DFT results

Task: estimate the SCAN result for Ti₃N₂O₃ (Cmc2₁, No. 36) (+0.8% biaxial strain in the (001) plane).
Answer: hole mass (harmonic mean over directions) 1.682 m_e

Q: What does r²SCAN give for AgZn2GaS4 (Pmn21) (on the lattice of AgCd2GaS4)?
A: The hole mass (harmonic mean over directions) is 0.532 m_e.

Task: estimate the GFN1-xTB (tight binding) result for β-Si3N4 (P63/m) (-0.5% uniaxial strain along [0001]).
Answer: hole mass (harmonic mean over directions) 1.712 m_e, energy relative to the unstrained cell 0.288 meV/atom and uniaxial stress, positive in tension -1.632 GPa

Task: estimate the PBEsol result for ordered Hf₀.₅Ti₀.₅SiO₄ (I4̄m2, No. 119).
Answer: hole mass (harmonic mean over directions) 2.188 m_e

Q: What does PBE give for ordered ZnSe₀.₅S₀.₂₅Te₀.₂₅ (Pm, No. 6)?
A: The hole mass (harmonic mean over directions) is 0.247 m_e.

Task: estimate the PBE result for ordered Si₀.₅Sn₀.₅ (P3m1, No. 156) (-1% biaxial strain in the (0001) plane) (remark: doubtful: the gap is so narrow that the bands may be inverted).
Answer: hole mass (harmonic mean over directions) 0.081 m_e

Task: estimate the PBEsol result for zinc gallium oxide (Zn₃Ga₂O₆) (R3m, No. 160).
Answer: hole mass (harmonic mean over directions) 0.935 m_e

Q: What does mBJ give for ordered Hf₀.₄Zr₀.₆O₂ (I4/mmm, No. 139) (+3.6% biaxial strain in the (001) plane)?
A: The hole mass (harmonic mean over directions) is 0.762 m_e.

Task: estimate the PBEsol result for an atomically thin sheet of platinum palladium sulfide (PtPdS₄) (remark: doubtful).
Answer: hole mass (harmonic mean over directions) 0.905 m_e

Task: estimate the PBEsol result for cesium barium iodide (CsBaI₃) (Pnma, No. 62) (-1.5% uniaxial strain along [001]).
Answer: hole mass (harmonic mean over directions) 0.989 m_e, energy relative to the unstrained cell 0.227 meV/atom and uniaxial stress, positive in tension -0.087 GPa

Task: estimate the PBE result for SnWO5 (I4mm) (on the lattice of TiWO5) (remark: doubtful).
Answer: hole mass (harmonic mean over directions) 1.464 m_e

Task: estimate the r²SCAN result for LaHO2 (P21/m) (-4.5% biaxial strain in the (001) plane, other dimensions held).
Answer: hole mass (harmonic mean over directions) 3.167 m_e, energy relative to the unstrained cell 40.30 meV/atom and mean in-plane stress, positive in tension -11.34 GPa

Q: What does LAK give for ordered Hf₀.₇₅Zr₀.₂₅O₂ (C222, No. 21) (remark: doubtful)?
A: The hole mass (harmonic mean over directions) is 2.032 m_e.

Q: What does LDA give for 8H-SiC (P63mc)?
A: The hole mass (harmonic mean over directions) is 0.635 m_e.
In experiments on SiC (6H, P63mc), the hole mass is 1 m_e (single overall value).

Task: estimate the PBE result for CdSiO₃ (cadmium metasilicate) (Cm, No. 8) (on the lattice of ZnSiO3) (remark: doubtful).
Answer: hole mass (harmonic mean over directions) 1.636 m_e

Q: What does GLLB-SC give for a sheet of GeP (+2.4% biaxial strain in its plane) (remark: doubtful)?
A: The hole mass (harmonic mean over directions) is 0.789 m_e.

Task: estimate the r²SCAN result for an atomically thin sheet of SnPtS₂Se₂ (+2% uniaxial strain in its plane, at right angles to a shortest lattice vector, other dimensions held).
Answer: hole mass (harmonic mean over directions) 0.425 m_e, energy relative to the unstrained cell 3.840 meV/atom and uniaxial stress, positive in tension 1.607 N/m

Q: What does mBJ give for Li2TaNbO6 (Fm-3m) (at 7.5 GPa) (remark: doubtful)?
A: The hole mass (harmonic mean over directions) is 1.797 m_e.

Q: What does PBEsol give for GeSi3O8 (P2/m) (+2% biaxial strain in the (010) plane)?
A: The hole mass (harmonic mean over directions) is 1.326 m_e, the energy relative to the unstrained cell is 8.965 meV/atom and the mean in-plane stress, positive in tension is 8.284 GPa.

Q: What does GFN1-xTB (tight binding) give for ordered W₀.₂₅Mo₀.₇₅S₂ (P6̄m2, No. 187) (-0.5% biaxial strain in the (0001) plane) (remark: doubtful: it relaxed to a cell whose proportions differ from the given one's by over 8%)?
A: The hole mass (harmonic mean over directions) is 0.878 m_e, the energy relative to the unstrained cell is 0.561 meV/atom and the mean in-plane stress, positive in tension is -1.032 GPa.

Task: estimate the PBEsol result for lead tungsten sulfide (PbWS₄) (I4₁/a, No. 88) (remark: doubtful).
Answer: hole mass (harmonic mean over directions) 0.908 m_e

Q: What does PBEsol give for PbCd₃S₂Se₂ (Cm, No. 8) (remark: doubtful)?
A: The hole mass (harmonic mean over directions) is 0.744 m_e.

Task: estimate the PBE result for a sheet of Hf2ZrTiS8.
Answer: hole mass (harmonic mean over directions) 0.234 m_e

Q: What does PBE give for quartz (silica) (P3₂21, No. 154) (+3% uniaxial strain along [0001], other dimensions held) (remark: doubtful)?
A: The hole mass (harmonic mean over directions) is 3.442 m_e.

Task: estimate the PBEsol result for GeSc₂Se₂Te₂ (I4̄m2, No. 119) (+2% biaxial strain in the (001) plane).
Answer: hole mass (harmonic mean over directions) 0.294 m_e, energy relative to the unstrained cell 8.482 meV/atom and mean in-plane stress, positive in tension 2.757 GPa

Q: What does GFN1-xTB (tight binding) give for ZrTi3O8 (C222) (+2.4% biaxial strain in the (100) plane) (remark: doubtful)?
A: The hole mass (harmonic mean over directions) is 2.257 m_e.

Q: What does PBEsol give for ordered Zr₀.₇₅Ti₀.₂₅O₂ (I4̄2m, No. 121) (-2% biaxial strain in the (110) plane) (remark: doubtful)?
A: The hole mass (harmonic mean over directions) is 1.633 m_e.

Task: estimate the PBEsol result for lutetium aluminum hafnium oxide (LuAlHfO₅) (Amm2, No. 38).
Answer: hole mass (harmonic mean over directions) 1.747 m_e

Q: What does r²SCAN give for gallium scandium oxide (GaSc₃O₆) (R3, No. 146) (+1% biaxial strain in the (0001) plane)?
A: The hole mass (harmonic mean over directions) is 1.276 m_e, the energy relative to the unstrained cell is 2.543 meV/atom and the mean in-plane stress, positive in tension is 3.849 GPa.

Task: estimate the mBJ result for MgGeN₂ (magnesium germanium nitride) (P3m1, No. 156) (remark: doubtful).
Answer: hole mass (harmonic mean over directions) 1.035 m_e

Task: estimate the PBEsol result for BaSr2Hf3O9 (P-3m1) (remark: doubtful).
Answer: hole mass (harmonic mean over directions) 1.229 m_e

Q: What does PBEsol give for K₄AgAuSbAs (Cm, No. 8) (+0.75% biaxial strain in the (001) plane)?
A: The hole mass (harmonic mean over directions) is 1.381 m_e, the energy relative to the unstrained cell is 0.416 meV/atom and the mean in-plane stress, positive in tension is 0.294 GPa.